- ZrO2:In,Nb (12.5 and 12.5 cat%, respectively) in the monoclinic P21/c phase, unstressed, disorder represented by a single Zr24In4Nb4O64 quasirandom cell: r²SCAN+rVV10 effective coordination number (ECN) of In 6.5, average bond length of In 2.187 angstrom, effective coordination number (ECN) of Zr 6.7, average bond length of Zr 2.140 angstrom, effective coordination number (ECN) of Nb 6.4, average bond length of Nb 2.040 angstrom
- charge-compensated In-doped tetragonal HfO2 (P42/nmc) with In on 6.25% of cation sites and vacancies on 1.56% of O sites, in-plane cell vectors of the polar phase's (111) plane scaled by 0% biaxial strain, own orientation of lowest energy, one special quasi-random Hf30In2O63 cell: r²SCAN+rVV10 (remark: the tetragonal cell is distorted, and is tetragonal only on average) effective coordination number (ECN) of In 6.1, average bond length of In 2.186 angstrom, effective coordination number (ECN) of Hf 6.7, average bond length of Hf 2.135 angstrom, effective coordination number (ECN) of O 3.4, average bond length of O 2.137 angstrom
- polar orthorhombic (Pca21) Hf0.5Zr0.5O2 with In on 18.8% of the cation sites and compensating vacancies on 4.69% of the O sites, stress-free, one quasi-random Hf13Zr13In6O61 cell: r²SCAN+rVV10 (remark: the polar phase is strongly distorted; a more distorted form of the stress-free polar phase is lower) effective coordination number (ECN) of In 6.3, average bond length of In 2.208 angstrom, effective coordination number (ECN) of Hf 6.6, average bond length of Hf 2.128 angstrom, effective coordination number (ECN) of Zr 6.4, average bond length of Zr 2.132 angstrom
- t-phase HfO2 (space group P42/nmc) with 12.5 cation% In and 12.5 cation% Nb, unstressed, disorder represented by a single Hf24In4Nb4O64 quasirandom cell: r²SCAN+rVV10 (remark: the tetragonal cell is distorted, and is tetragonal only on average) effective coordination number (ECN) of In 5.9, average bond length of In 2.164 angstrom, effective coordination number (ECN) of Hf 6.4, average bond length of Hf 2.126 angstrom, effective coordination number (ECN) of Nb 5.0, average bond length of Nb 1.960 angstrom